| compound | space group | method | valley splitting at the valence band maximum (r2SCAN) [meV] |
|---|---|---|---|
| AlGe2Si2As | P3m1, no. 156 | r2SCAN with spin-orbit coupling | 0.000 |